DFT results

## Mg$_5$STe$_2$Se$_2$ (space group Cm, no. 8)
PET-MAD-S 1.6 (machine-learned potential) results
bulk modulus: 44 GPa

## Lu$_2$Si$_2$O$_7$ (space group P2$_1$/c, no. 14), neutral V$_{Si}$ center, 44-atom supercell
WC results
cell spin magnetic moment: 4 μB
largest on-site spin moment: 0.920 μB

## MgCd$_2$Zn$_2$S$_5$ (space group Cm, no. 8)
GAM results
remark: doubtful: it includes the strain energy of another functional's geometry
enthalpy of formation: -0.69 eV/atom

## HgSiO$_3$ (space group R$\bar{3}$c, no. 167)
hybrid DFT (HSE06) results
atomic volume: 9.5 Å³/atom

## CaTaPd$_6$ (space group P4/mmm, no. 123)
DFT (r2SCAN) results
atomic volume: 16.2 Å³/atom

## ZrPtIn$_5$ (space group P4/mmm, no. 123)
hybrid DFT (HSE06) results
density of electronic states g(E) within roughly 0.4 eV on either side of the Fermi level: 0.370 states/eV per atom

## La$_3$Co$_2$Ga$_3$ (0 1 0) (space group C2/m, no. 12), film 8.7 angstroms in thickness
DFT (r2SCAN) results
work function φ: 3.28 eV

## Hf$_2$Ta$_2$C$_3$ (space group P$\bar{1}$, no. 2), neutral Ta$_{Hf}$ center, 35-atom supercell
DFT (r2SCAN) results
density of electronic states g(E) within roughly 0.4 eV on either side of the Fermi level: 0.278 states/eV per atom

## ZrSc$_2$Pt$_3$Zn$_3$ (space group Amm2, no. 38)
PET-OMAD-S (machine-learned potential) results
atomic volume: 16.9 Å³/atom

## Mn$_4$ZnN$_3$ (space group P6$_3$/mmc, no. 194), O$_{N}$ center (site 1 of 2), x_O = 16.7%
DFT (PBEsol) results
density of electronic states g(E) within roughly 0.4 eV on either side of the Fermi level: 0.580 states/eV per atom
spin polarization near the Fermi level: -22.14 %
cell spin magnetic moment: 17.89 μB
largest on-site spin moment: 2.576 μB

## CaCr$_2$B$_6$ (space group Immm, no. 71)
DFT-LDA results
computed band gap: 0.00 eV

## TiV$_5$ (space group Cmmm, no. 65)
DFT (PBEsol) results
computed band gap: 0.00 eV

## stannite Cu2HgSnTe4
PBEsol+D3 results
computed max. energy gap near E$_F$: 0.225 eV
computed gap between the highest occupied and lowest unoccupied levels: 0.000 eV

## Ra$_2$Na$_3$AgSi$_2$S$_8$ (space group P2, no. 3)
DFT (r2SCAN) results
strong-absorption onset (α = 10 μm⁻¹): 4.189 eV
optical reflectance for 589 nm light: 14.70 %
refractive index at 589 nm: 2.243
optical constant k at λ = 589 nm: 0.000
refractive index at 193 nm: 2.430
optical constant k at λ = 193 nm: 1.252

## Pb2CdSeTe2 (space group Imm2)
hybrid DFT (HSE06) results
remark: doubtful: it includes the strain energy of another functional's geometry
enthalpy of formation: -0.47 eV/atom

## HfWPd$_2$Si$_2$ (space group Pmn2$_1$, no. 31)
DFT (PBEsol) results
density of electronic states g(E) within roughly 0.4 eV on either side of the Fermi level: 0.496 states/eV per atom